Computed values

formula	case	functional	remark	harmonic wavenumber (intensity-weighted mean) [cm-1]
hydroxylated (101) face of α-cristobalite SiO₂ with 4.9 OH nm⁻² present as single silanols	band of the bend of OH bonded to Si (mixed with the Si-O stretch of OH bonded to Si; motion of the slab's own bonds; the lower in wavenumber of 2 such; 2 modes per cell) at the reacting site after the step O-SiMe3* + MoO2Cl2 → O-MoO2Cl* + SiMe3Cl (earlier: SiMe3(NMe2) binds at O-H and loses NMe2 as HNMe2), computational cell 1.6 nm² in area	GGA-PBEsol	such values missed their lab check in r2SCAN+rVV10; the product may have lower forms; less sure, as it couples to atoms that were held	845